B2GP-PLYP-D3(BJ)//ωB97X-D3(BJ) predicts that the gas-phase ion-pair formation e⁻ + CH2FCl → CH2Cl⁺ + F⁻ + e⁻ (remark: not checked against measurements) has a thermochemical threshold at 0 K of 9.95 eV.
ωB97M-V//r2SCAN+rVV10 gives the reaction H(g) + Cl* → HCl(g) (abstraction by a radical) at a surface C atom at a step's edge on otherwise H-covered 4H-SiC(0001) with bilayer steps (a neighbouring C bears H, 2.62 nm² cell) (remark: not checked against measurements) an adsorption energy prior to reaction, negative for binding of 0.06 eV, an energy of the separated products relative to the separated reactants of -1.24 eV, a reaction energy to the adsorbed product state, referenced to the separated reactants, before desorption of -1.43 eV and an E_des of the gaseous product of 0.19 eV.
HSE06 hybrid DFT gives Ce on Zr's site in ZrO2 [Pca21] (remark: less sure for a partly filled d or f shell; the carriers may be the host's own; a charge may not be stable; the host's gap may be too narrow; not checked against measurements) a trap level E_t − E_v (0/2+) of 0.75 eV and a trap depth E_c − E_t (0/2+) of 4.78 eV.
PBE0-D3(BJ)/SMD//B3LYP-D4 with no outer waters and a literature proton hydration energy predicts that the aqueous equilibrium [In(C2H7NO)(H2O)4]³⁺ ⇌ [In(C2H7NO)(OH)(H2O)3]²⁺ + H⁺ (ligand, in any protonation state: ethanolamine) (remark: the same calculation in ωB97M-V/SMD missed its lab check; the method's mean absolute error on like measurements is 4.1 log units) has a −log₁₀ K_a (T = 25 °C) of 1.3.
ωB97M-V//ωB97X-D3(BJ) predicts that gaseous BaH⁻ (anion of: barium monohydride) has a ground-state 2S + 1 value of 1.
rev-vdW-DF2//r2SCAN+rVV10 predicts that the reaction Co(CO)3(NO) → Co(CO)2(NO)* + CO on amorphous Si3N4 with 4.3 NH2 and 4.3 NH per nm² (1.16 nm² cell) (remark: r2SCAN+rVV10 missed its lab check on barriers; its edge-sharing tetrahedra may be unusually reactive; one patch of a glass that a learned potential made; the slab has a lower form) has a ΔE‡ relative to the separated reactants of 0.62 eV.
PBEsol ΔSCF on r2SCAN+rVV10 geometries gives an Al atom (bonded to 3 H and N, and to O of the surface) of intact adsorbed AlH3(NEtMe2) on α-cristobalite SiO₂(101) with 4.9 Q³ silanols/nm² (coverage 0.61 per nm²) (remark: its lab check passed, but had no case like this; its calibration, in a metal, may not carry over) an Al 2p3/2 binding energy (referenced to the vacuum level of the adsorbate-free surface, calibrated to one measured line) of 78.43 eV.
r2SCAN+rVV10 gives non-polar orthorhombic (Pbcn) HfO2 with Zr on 50% of the cation sites, with the dopants filling adjacent cation planes in turn, normal to the polar phase's c axis (stress-free, Hf16Zr16O64 cell) (remark: not checked against measurements) a ΔE vs. Pca2_1 of 87.9 meV per formula unit.